| compound | space group | system | method | remark | result |
|---|---|---|---|---|---|
| MnGe(P2O7)2 | P1 | - | r2SCAN+U | - | bulk modulus B 88 GPa |
| Sc3CBi | Pm-3m | - | DFT (r2SCAN) | - | fraction of the positive contribution to thermal expansion canceled by modes with negative Grüneisen parameters at 300 K (r2SCAN) 0.00 %; orientationally averaged coefficient of linear thermal expansion α_L at 300 K from fully quasiharmonic r²SCAN calculations 10.9 10⁻⁶/K |
| orthorhombic Sr5Bi2Sb2 (0 0 1) | Cmce, #64 | - | DFT (r2SCAN) | - | VBM depth below vacuum 2.82 eV |
| ZrFe3 | R-3m | (02-21) surface | DFT (r2SCAN) | - | specific surface energy 2.34 J/m2 |
| tetragonal Ba2HfO4 | I4/mmm, #139 | - | r2SCAN, of the electrons alone, at long wavelengths | - | double refraction 0.026; refractive index 2.018 |
| hexagonal PdBi | P63/mmc, #194 | - | DFT (r2SCAN) | - | electron-phonon resistivity at 300 K along the direction of highest conductivity 10.43 uOhm cm |
| rhombohedral AlAsO3 (aluminum arsenite) | R-3, #148 | - | r2SCAN+rVV10 | - | atomic volume 12.3 Å3/atom |
| BiThTe | P4/nmm | (001) surface | r2SCAN+rVV10 | - | specific surface energy 0.59 J/m2 |
| tetragonal Ag5Zn4 (4 1 1) | I4/mmm, #139 | - | DFT (r2SCAN) | perhaps lowered by a distortion | specific surface energy 0.97 J/m2 |
| monoclinic InV2O5 | C2/c, #15 | - | hybrid DFT (HSE06) | - | calculated bandgap 1.06 eV |
| tetragonal CuCrTeO6 | P42nm, #102 | - | r2SCAN+U | - | total magnetic moment per atom 0.11 Bohr magnetons per atom |
| tetragonal Hg3BeSe4 | I-42m, #121 | - | r2SCAN+rVV10 | - | density ρ 7.58 g/cm3; energy relative to competing phases 38 meV per atom; cohesive energy of the solid 2.49 eV per atom |